Calculations on an isolated slab with 12 metal-atom layers built from bulk ferroelectric Pca21 HfO2 in the (001) orientation (polar axis along c, 1×2 supercell, 1 O²⁻ transferred from the negative to the positive surface per 52 Å²) with one-shot HSE06 on r2SCAN+rVV10 orbitals and geometries (remark: not checked against measurements; the k-mesh can miss a band edge) yield an ionisation energy (polarization's positive face) of 8.33 eV, an ionisation energy (polarization's negative face) of 8.28 eV, an electron affinity (polarization's positive face) of 3.36 eV, an electron affinity (polarization's negative face) of 3.32 eV and a calculated band gap (counting any surface states) of 4.96 eV.

With PBEsol, we obtain for wurtzite ZnO with 8.33% Li and 8.33% In on the cation sublattice (zero pressure, one Zn40Li4In4O48 SQS, single-domain state) (remark: not checked against measurements; the gap is narrow, which makes responses unsure) a piezoelectric constant e33 of 1.19 C/m², a piezoelectric constant e31 of -0.71 C/m², a piezoelectric constant e15 of -0.50 C/m² and a piezoelectric constant e31,f of a clamped film of -1.37 C/m².

With ωB97M-V//ωB97X-D3(BJ), we obtain for gaseous La(vinyl)Cl (name: chloro(vinyl)lanthanum) (remark: not checked against measurements) an adiabatic ionization energy of 5.30 eV.

With optB88-vdW//r2SCAN+rVV10, we obtain for (1,3-cyclohexadiene)(p-cymene)ruthenium adsorbed on a full inhibitor layer of butanethiol (bound by BuSH → C4H9S* + ½ H2; 5.7 per nm²), less one molecule per cell, on clean Ru(0001) (1.57 nm² supercell) (remark: not checked against measurements) a molecular adsorption energy (negative if bound) of -1.08 eV.

With r2SCAN+rVV10 on r2SCAN geometries, we obtain for Mg_i in amorphous Al2O3 (total cell charge 0, mean over cells of the lowest-energy site) (remark: not checked against measurements; a learned potential made the glass; charge or spin leaves the guest in some cells) a solution energy (against bulk Mg) of 0.41 eV and a solution energy (against a free Mg atom) of -1.40 eV.

Calculations on H2* → 2 H* on Zn-precovered Ir(111) (15.5 Zn/nm²) (surface cell area 1.03 nm²) with rev-vdW-DF2 (remark: this method missed its lab check on clean surfaces' barriers; only an estimate, as no saddle converged) yield an activation barrier from the adsorbed reactant of 1.46 eV, a reverse activation barrier from the separately adsorbed products of 0.61 eV and an energy of the transition state relative to the gas-phase reactant of 1.43 eV.

With HSE06, we obtain for the N_{i}–S_{Si} complex in Si (spin-polarized, total moment 0 μB at charge state +1 and 1 μB at charge state 0) (remark: depends on the cell's size; such barriers missed their lab check, and real ones can be far lower) a Marcus capture barrier (electron capture at charge +1) of 0.00 eV.

With r2SCAN+rVV10 on rescaled rev-vdW-DF2 geometries, we obtain for inward diffusion of C at the Al/Co-terminated CoAl(110) surface (1.5 C atoms/nm², from its most stable site on the surface to that up to 2.15 Å deep) (remark: not checked against measurements; the slab may have a lower magnetic state) an overall barrier (without zero-point energy) of 1.48 eV.

Calculations on a stack of α-In2Se3-type In2S3 (fourfold side down), α-In2Se3-type In2S3 (fourfold side up) and α-In2Se3-type In2S3 (fourfold side down) (bottom to top) in AbBcA BcAaB AbBcA stacking (bottom-up stacking notation, uppercase anions) with r2SCAN+rVV10 (remark: not checked against measurements) yield a spacing between the facing atomic planes of layers 1 and 2 (from the bottom) of 2.957 Å and a spacing between the facing atomic planes of layers 2 and 3 (from the bottom) of 3.051 Å.

With DD-PBE0 on r2SCAN geometries, we obtain for an interstitial Ni solute atom in hydrogen-containing amorphous silicon nitride (SiN:H, 20% H) (charge +2, Fermi level at the gap centre, ⟨lowest-energy site⟩ averaged over the simulation cells) (remark: not checked against measurements; the glass is a bond-switching model; the guest binds to a flaw of the glass in some cells) a solution energy (against a free Ni atom) of -1.40 eV.

With rev-vdW-DF2//r2SCAN+rVV10, we obtain for the reaction H2S → SH* + H* (dissociative adsorption) on adsorbate-free amorphous InGaZnO4 (1.16 nm² supercell) (remark: not checked against measurements; one patch of a glass that a learned potential made) an adsorption energy before reaction (negative if bound) of -0.99 eV, a reaction energy (from the separated reactants to the product) of -1.83 eV and a reaction energy (from the separated reactants to the product, at the best site found) of -2.10 eV.

Calculations on the gas-phase dissociative ionization e⁻ + LaCl3(NCMe) → LaCl3⁺ + MeCN + 2 e⁻ (NCMe: acetonitrile) with ωB97M-V//ωB97X-D3(BJ) (remark: not checked against measurements) yield a thermochemical threshold energy at 0 K of 11.27 eV.